Computed values

Q: What does DFT-PBEsol give for Zn3HgSe3Te (#160)?
A: The formation energy per atom is -0.47 eV per atom.

Task: estimate the rev-vdW-DF2 result for CoInI3 (#12).
Answer: formation energy per atom -0.43 eV per atom

Task: estimate the hybrid DFT (HSE06) result for Y5Ti3N8 (R-3m) (C2/m order with 50% unlike pairs) (remark: doubtful: it includes the strain energy of another functional's geometry).
Answer: formation energy per atom -1.69 eV per atom

Q: What does DFT (LDA) give for SnWMoS6 (P3m1) (remark: doubtful: it includes the strain energy of another functional's geometry)?
A: The formation energy per atom is -0.58 eV per atom.

Q: What does DFT-PBEsol give for Be2Ge2P3Bi (#5)?
A: The formation energy per atom is -0.08 eV per atom.

Q: What does vdW-DF3-opt1 give for YLa2SbP (#26) (remark: doubtful: it includes the strain energy of another functional's geometry)?
A: The formation energy per atom is -1.16 eV per atom.

Q: What does DFT (LDA) give for BiSnAs2 (#160)?
A: The formation energy per atom is 0.04 eV per atom.

Task: estimate the DFT (r2SCAN) result for In2Au5Co (#25).
Answer: formation energy per atom -0.03 eV per atom